Calculated properties

gas-phase dissociation InMe2(OMe) → InMe2 + OCH3 | ωB97M-V//ωB97X-D3(BJ) (remark: not checked against measurements) | bond dissociation energy D_0 3.35 eV
gas-phase dissociative ionization e⁻ + GaMe2(NC4H8) → GaMe2⁺ + NC4H8 + 2 e⁻, ligand: pyrrolidino | ωB97M-V//ωB97X-D3(BJ) (remark: not checked against measurements) | thermochemical threshold at 0 K 9.23 eV
cubic Li2AuSn (F-43m, no. 216), r2SCAN structure | PBEsol + Boltzmann transport with a constant mean free path (remark: the same calculation in r2SCAN missed its lab check) | 295 K ordinary Hall coeff. (low field, − for electrons, + for holes) 2.25 ×10⁻¹⁰ m³/C
reaction H2* + Cl* → HCl* + H* on Rh(111) precovered with 6.0 I per nm², 1.01 nm² cell | optB88-vdW//rev-vdW-DF2 (remark: the same calculation in rev-vdW-DF2 missed its lab check on clean surfaces' barriers; DFT didn't follow the whole path; it binds differently on the clean surface; the clean surface's value is doubtful) | transition-state destabilisation relative to the clean surface, both energies referenced to the gas (positive = less stable) 0.25 eV
amorphous HfO2/amorphous InGaZnO4 heterostructure, O atom (bonded to 2 Zn at 1.85 to 1.89 Å and 1 In at 2.01 Å; 2.8 Å from the defect's centre; 0.2 Å into the amorphous InGaZnO4 from the interface) at an O vacancy with added F (charge +1; 2.6 Å into the amorphous InGaZnO4 from the interface) in a stack | HSE06 ΔSCF (remark: atoms' shifts narrowly missed their lab check; one small model of the interface; includes a wider rearrangement of the stack) | O 1s core-level shift relative to the same atom in the defect-free structure 0.53 eV
Si(111), with one F on each top Si atom | HSE06+D3(BJ)//r²SCAN+rVV10 (remark: an idealized termination; a thin slab's edges, which may be those of its other face) | valence band maximum relative to the vacuum level -7.07 eV | conduction band minimum relative to the vacuum level -5.48 eV
gaseous ZrMeCl, name: chloro(methyl)zirconium | B2GP-PLYP-D3(BJ)//ωB97X-D3(BJ) (remark: the singlet is spin-contaminated, so the true gap may differ much; a ground state's spin is unsure) | ΔE_elec(singlet − triplet) 0.09 eV
baddeleyite (ZrO2), O-site N next to H at an interstitial site, charge -1, spin 1/2, on the O site with 3 Zr at a mean 2.09 Å, about C1 symmetry, nucleus: N with 1 H at 1.03 Å and 3 Zr at 2.11 to 2.20 Å, part of the defect, 2.17 Å from the atom with the most spin | HSE (remark: this charge is never the stable one) | principal component of A(¹⁴N) with the smallest absolute value -0.60 MHz | ¹⁴N A-tensor eigenvalue of intermediate magnitude -0.74 MHz | largest-magnitude principal value of the ¹⁴N hyperfine tensor -1.00 MHz | core-polarization contribution to the ¹⁴N isotropic hyperfine coupling constant 0.32 MHz